Simulation summary

scalar-relativistic LDA gives a free pair of neutral potassium and thallium atoms (most stable electronic state found, E = 0 for the dissociated atoms) (remark: not checked against measurements; lacks spin-orbit coupling, which matters here) an interaction potential at an internuclear distance of 1.6 Å of 18.14 eV, an interaction potential at an internuclear distance of 1.8 Å of 8.880 eV, an interaction potential at an internuclear distance of 2 Å of 4.255 eV, an interaction potential at an internuclear distance of 2.2 Å of 1.894 eV, an interaction potential at an internuclear distance of 2.4 Å of 0.704 eV and an interaction potential at an internuclear distance of 2.6 Å of 0.058 eV.
scalar-relativistic CCSD(T) gives a free pair of neutral sodium and krypton atoms (most stable electronic state found, E = 0 for the dissociated atoms) (remark: not checked against measurements) an interaction potential at an internuclear distance of 0.2 Å of 7618.1 eV, an interaction potential at an internuclear distance of 0.25 Å of 4797.2 eV, an interaction potential at an internuclear distance of 0.3 Å of 3146.0 eV, an interaction potential at an internuclear distance of 0.35 Å of 2140.7 eV, an interaction potential at an internuclear distance of 0.4 Å of 1511.3 eV and an interaction potential at an internuclear distance of 0.45 Å of 1105.1 eV.
scalar-relativistic ωB97M-V gives a free pair of neutral chlorine and antimony atoms (most stable electronic state found, E = 0 for the dissociated atoms) (remark: not checked against measurements) an interaction potential at an internuclear distance of 2 Å of -1.838 eV and an interaction potential at an internuclear distance of 2.2 Å of -3.042 eV.
scalar-relativistic MP2 gives a free pair of neutral indium and hafnium atoms (most stable electronic state found, E = 0 for the dissociated atoms) (remark: not checked against measurements; lacks spin-orbit coupling, which matters here) an interaction potential at an internuclear distance of 2 Å of 4.040 eV, an interaction potential at an internuclear distance of 2.4 Å of -0.783 eV and an interaction potential at an internuclear distance of 2.6 Å of -1.064 eV.
scalar-relativistic r²SCAN predicts that a free pair of neutral manganese and hafnium atoms (most stable electronic state found, E = 0 for the dissociated atoms) (remark: not checked against measurements; lacks spin-orbit coupling, which matters here) has an interaction potential at an internuclear distance of 1 Å of 117.7 eV, an interaction potential at an internuclear distance of 1.1 Å of 68.52 eV, an interaction potential at an internuclear distance of 1.2 Å of 39.29 eV, an interaction potential at an internuclear distance of 1.3 Å of 21.77 eV, an interaction potential at an internuclear distance of 1.4 Å of 11.47 eV and an interaction potential at an internuclear distance of 1.5 Å of 5.675 eV.
scalar-relativistic LDA gives a free pair of neutral magnesium and calcium atoms (most stable electronic state found, E = 0 for the dissociated atoms) (remark: not checked against measurements) an interaction potential at an internuclear distance of 2.6 Å of 0.853 eV, an interaction potential at an internuclear distance of 2.8 Å of 0.333 eV, an interaction potential at an internuclear distance of 3 Å of 0.023 eV, an interaction potential at an internuclear distance of 3.25 Å of -0.176 eV and an interaction potential at an internuclear distance of 3.5 Å of -0.252 eV.
scalar-relativistic CCSD(T) predicts that a free pair of neutral phosphorus and nickel atoms (most stable electronic state found, E = 0 for the dissociated atoms) (remark: not checked against measurements) has an interaction potential at an internuclear distance of 1.1 Å of 31.51 eV, an interaction potential at an internuclear distance of 1.2 Å of 19.02 eV, an interaction potential at an internuclear distance of 1.3 Å of 11.11 eV, an interaction potential at an internuclear distance of 1.4 Å of 5.793 eV, an interaction potential at an internuclear distance of 1.6 Å of 0.147 eV and an interaction potential at an internuclear distance of 1.8 Å of -1.803 eV.
scalar-relativistic LDA predicts that a free pair of neutral titanium and selenium atoms (most stable electronic state found, E = 0 for the dissociated atoms) (remark: not checked against measurements) has an interaction potential at an internuclear distance of 0.25 Å of 8047.4 eV, an interaction potential at an internuclear distance of 0.3 Å of 5237.2 eV, an interaction potential at an internuclear distance of 0.35 Å of 3612.4 eV, an interaction potential at an internuclear distance of 0.4 Å of 2549.4 eV, an interaction potential at an internuclear distance of 0.45 Å of 1776.8 eV and an interaction potential at an internuclear distance of 0.5 Å of 1271.0 eV.
scalar-relativistic CCSD(T) gives an isolated pair of neutral Mg and Te atoms (lowest electronic state found, relative to the separate atoms) (remark: not checked against measurements) an interaction potential at an internuclear distance of 0.6 Å of 700.0 eV, an interaction potential at an internuclear distance of 0.7 Å of 436.3 eV, an interaction potential at an internuclear distance of 0.8 Å of 270.4 eV, an interaction potential at an internuclear distance of 0.9 Å of 167.5 eV, an interaction potential at an internuclear distance of 1 Å of 106.2 eV and an interaction potential at an internuclear distance of 1.1 Å of 69.38 eV.
scalar-relativistic ωB97M-V predicts that a free pair of neutral tungsten and rhenium atoms (most stable electronic state found, E = 0 for the dissociated atoms) (remark: not checked against measurements) has an interaction potential at an internuclear distance of 1 Å of 269.7 eV.
scalar-relativistic PBE0 predicts that a free pair of neutral chlorine and tellurium atoms (most stable electronic state found, E = 0 for the dissociated atoms) (remark: not checked against measurements) has an interaction potential at an internuclear distance of 0.25 Å of 9219.5 eV, an interaction potential at an internuclear distance of 0.3 Å of 6151.1 eV, an interaction potential at an internuclear distance of 0.35 Å of 4166.2 eV, an interaction potential at an internuclear distance of 0.4 Å of 2925.5 eV, an interaction potential at an internuclear distance of 0.45 Å of 2127.1 eV and an interaction potential at an internuclear distance of 0.5 Å of 1594.1 eV.
scalar-relativistic r²SCAN gives an isolated pair of neutral S and As atoms (lowest electronic state found, relative to the separate atoms) (remark: not checked against measurements) an interaction potential at an internuclear distance of 1.8 Å of -3.150 eV and an interaction potential at an internuclear distance of 2 Å of -4.051 eV.
scalar-relativistic r²SCAN predicts that a free pair of neutral scandium and copper atoms (most stable electronic state found, E = 0 for the dissociated atoms) (remark: not checked against measurements) has an interaction potential at an internuclear distance of 1.1 Å of 43.96 eV, an interaction potential at an internuclear distance of 1.2 Å of 26.83 eV, an interaction potential at an internuclear distance of 1.3 Å of 16.20 eV, an interaction potential at an internuclear distance of 1.4 Å of 9.665 eV, an interaction potential at an internuclear distance of 1.5 Å of 5.631 eV and an interaction potential at an internuclear distance of 1.6 Å of 3.110 eV.
scalar-relativistic PBE0 predicts that a free pair of neutral fluorine and hafnium atoms (most stable electronic state found, E = 0 for the dissociated atoms) (remark: not checked against measurements; lacks spin-orbit coupling, which matters here) has an interaction potential at an internuclear distance of 0.8 Å of 159.7 eV, an interaction potential at an internuclear distance of 0.9 Å of 92.69 eV, an interaction potential at an internuclear distance of 1 Å of 54.24 eV, an interaction potential at an internuclear distance of 1.1 Å of 30.61 eV, an interaction potential at an internuclear distance of 1.2 Å of 15.72 eV and an interaction potential at an internuclear distance of 1.3 Å of 6.241 eV.
scalar-relativistic MP2 gives a free pair of neutral chlorine and iridium atoms (most stable electronic state found, E = 0 for the dissociated atoms) (remark: not checked against measurements; lacks spin-orbit coupling, which matters here) an interaction potential at an internuclear distance of 1 Å of 130.2 eV, an interaction potential at an internuclear distance of 1.1 Å of 79.00 eV, an interaction potential at an internuclear distance of 1.2 Å of 47.64 eV, an interaction potential at an internuclear distance of 1.3 Å of 28.06 eV, an interaction potential at an internuclear distance of 1.4 Å of 15.66 eV and an interaction potential at an internuclear distance of 1.5 Å of 7.818 eV.
scalar-relativistic CCSD(T) gives an isolated pair of neutral Zn and Ru atoms (lowest electronic state found, relative to the separate atoms) (remark: not checked against measurements) an interaction potential at an internuclear distance of 1.3 Å of 34.82 eV, an interaction potential at an internuclear distance of 1.4 Å of 22.63 eV, an interaction potential at an internuclear distance of 1.5 Å of 14.52 eV, an interaction potential at an internuclear distance of 1.6 Å of 8.994 eV, an interaction potential at an internuclear distance of 1.8 Å of 3.103 eV and an interaction potential at an internuclear distance of 2 Å of 0.738 eV.
scalar-relativistic Hartree-Fock predicts that a free pair of neutral aluminum and ruthenium atoms (most stable electronic state found, E = 0 for the dissociated atoms) (remark: not checked against measurements) has an interaction potential at an internuclear distance of 0.2 Å of 10443.2 eV, an interaction potential at an internuclear distance of 0.25 Å of 6400.6 eV, an interaction potential at an internuclear distance of 0.3 Å of 4187.6 eV, an interaction potential at an internuclear distance of 0.35 Å of 2902.7 eV, an interaction potential at an internuclear distance of 0.4 Å of 2091.8 eV and an interaction potential at an internuclear distance of 0.45 Å of 1507.9 eV.
scalar-relativistic PBE0 predicts that a free pair of neutral tantalum and bismuth atoms (most stable electronic state found, E = 0 for the dissociated atoms) (remark: not checked against measurements) has an interaction potential at an internuclear distance of 1 Å of 352.5 eV and an interaction potential at an internuclear distance of 1.1 Å of 227.9 eV.
scalar-relativistic PBE0 gives an isolated pair of neutral N and Sb atoms (lowest electronic state found, relative to the separate atoms) (remark: not checked against measurements) an interaction potential at an internuclear distance of 1.6 Å of -1.923 eV and an interaction potential at an internuclear distance of 1.8 Å of -3.198 eV.
scalar-relativistic r²SCAN predicts that a free pair of neutral barium and lanthanum atoms (most stable electronic state found, E = 0 for the dissociated atoms) (remark: not checked against measurements; r2SCAN's free La atom has a configuration that isn't the lowest in CCSD(T)) has an interaction potential at an internuclear distance of 2 Å of 8.610 eV, an interaction potential at an internuclear distance of 2.2 Å of 3.163 eV, an interaction potential at an internuclear distance of 2.4 Å of 0.640 eV, an interaction potential at an internuclear distance of 2.6 Å of -0.459 eV and an interaction potential at an internuclear distance of 2.8 Å of -1.039 eV.
scalar-relativistic PBE0 predicts that a free pair of neutral copper and bromine atoms (most stable electronic state found, E = 0 for the dissociated atoms) (remark: not checked against measurements) has an interaction potential at an internuclear distance of 2 Å of -3.108 eV.
scalar-relativistic CCSD(T) gives a free pair of neutral palladium and xenon atoms (most stable electronic state found, E = 0 for the dissociated atoms) (remark: not checked against measurements) an interaction potential at an internuclear distance of 1.6 Å of 19.10 eV, an interaction potential at an internuclear distance of 1.8 Å of 7.251 eV, an interaction potential at an internuclear distance of 2 Å of 2.225 eV, an interaction potential at an internuclear distance of 2.2 Å of 0.260 eV and an interaction potential at an internuclear distance of 2.4 Å of -0.376 eV.
scalar-relativistic LDA predicts that a free pair of neutral fluorine and tantalum atoms (most stable electronic state found, E = 0 for the dissociated atoms) (remark: not checked against measurements) has an interaction potential at an internuclear distance of 0.2 Å of 10254.8 eV, an interaction potential at an internuclear distance of 0.25 Å of 6277.2 eV, an interaction potential at an internuclear distance of 0.3 Å of 4055.5 eV, an interaction potential at an internuclear distance of 0.35 Å of 2690.2 eV, an interaction potential at an internuclear distance of 0.4 Å of 1844.9 eV and an interaction potential at an internuclear distance of 0.45 Å of 1306.1 eV.
scalar-relativistic r²SCAN gives a free pair of neutral sulfur and bromine atoms (most stable electronic state found, E = 0 for the dissociated atoms) (remark: not checked against measurements) an interaction potential at an internuclear distance of 1.1 Å of 68.90 eV, an interaction potential at an internuclear distance of 1.2 Å of 43.67 eV, an interaction potential at an internuclear distance of 1.3 Å of 26.69 eV, an interaction potential at an internuclear distance of 1.4 Å of 15.48 eV, an interaction potential at an internuclear distance of 1.5 Å of 8.194 eV and an interaction potential at an internuclear distance of 1.6 Å of 3.543 eV.
scalar-relativistic CCSD(T) predicts that an isolated pair of neutral Ni and Zn atoms (lowest electronic state found, relative to the separate atoms) (remark: not checked against measurements) has an interaction potential at an internuclear distance of 1.3 Å of 21.74 eV, an interaction potential at an internuclear distance of 1.4 Å of 13.32 eV, an interaction potential at an internuclear distance of 1.5 Å of 8.137 eV, an interaction potential at an internuclear distance of 1.6 Å of 4.916 eV, an interaction potential at an internuclear distance of 1.8 Å of 1.680 eV and an interaction potential at an internuclear distance of 2 Å of 0.215 eV.
scalar-relativistic r²SCAN gives an isolated pair of neutral P and Ag atoms (lowest electronic state found, relative to the separate atoms) (remark: not checked against measurements) an interaction potential at an internuclear distance of 1.2 Å of 40.37 eV, an interaction potential at an internuclear distance of 1.3 Å of 25.36 eV, an interaction potential at an internuclear distance of 1.4 Å of 15.72 eV, an interaction potential at an internuclear distance of 1.5 Å of 9.393 eV, an interaction potential at an internuclear distance of 1.6 Å of 5.198 eV and an interaction potential at an internuclear distance of 1.8 Å of 0.618 eV.
scalar-relativistic r²SCAN predicts that an isolated pair of neutral Cu and Nb atoms (lowest electronic state found, relative to the separate atoms) (remark: not checked against measurements) has an interaction potential at an internuclear distance of 2.2 Å of -1.712 eV.
scalar-relativistic Hartree-Fock gives an isolated pair of neutral V and Xe atoms (lowest electronic state found, relative to the separate atoms) (remark: not checked against measurements) an interaction potential at an internuclear distance of 1.3 Å of 60.50 eV, an interaction potential at an internuclear distance of 1.4 Å of 42.88 eV, an interaction potential at an internuclear distance of 1.5 Å of 30.85 eV, an interaction potential at an internuclear distance of 1.6 Å of 22.40 eV, an interaction potential at an internuclear distance of 1.8 Å of 11.84 eV and an interaction potential at an internuclear distance of 2 Å of 6.229 eV.
scalar-relativistic Hartree-Fock predicts that a free pair of neutral scandium and titanium atoms (most stable electronic state found, E = 0 for the dissociated atoms) (remark: not checked against measurements) has an interaction potential at an internuclear distance of 0.5 Å of 928.1 eV, an interaction potential at an internuclear distance of 0.6 Å of 544.5 eV, an interaction potential at an internuclear distance of 0.7 Å of 313.4 eV, an interaction potential at an internuclear distance of 0.8 Å of 186.6 eV, an interaction potential at an internuclear distance of 0.9 Å of 120.7 eV and an interaction potential at an internuclear distance of 1 Å of 79.47 eV.
scalar-relativistic PBE0 predicts that a free pair of neutral calcium and gold atoms (most stable electronic state found, E = 0 for the dissociated atoms) (remark: not checked against measurements) has an interaction potential at an internuclear distance of 0.7 Å of 694.5 eV, an interaction potential at an internuclear distance of 0.8 Å of 409.7 eV, an interaction potential at an internuclear distance of 0.9 Å of 249.4 eV, an interaction potential at an internuclear distance of 1 Å of 156.4 eV, an interaction potential at an internuclear distance of 1.1 Å of 100.0 eV and an interaction potential at an internuclear distance of 1.2 Å of 64.51 eV.
scalar-relativistic CCSD(T) gives an isolated pair of neutral C and Cs atoms (lowest electronic state found, relative to the separate atoms) (remark: not checked against measurements) an interaction potential at an internuclear distance of 0.15 Å of 10724.9 eV, an interaction potential at an internuclear distance of 0.2 Å of 6196.2 eV, an interaction potential at an internuclear distance of 0.25 Å of 3836.2 eV, an interaction potential at an internuclear distance of 0.3 Å of 2530.0 eV, an interaction potential at an internuclear distance of 0.35 Å of 1765.6 eV and an interaction potential at an internuclear distance of 0.4 Å of 1282.1 eV.
scalar-relativistic MP2 gives an isolated pair of neutral Be and Bi atoms (lowest electronic state found, relative to the separate atoms) (remark: not checked against measurements) an interaction potential at an internuclear distance of 0.7 Å of 209.8 eV.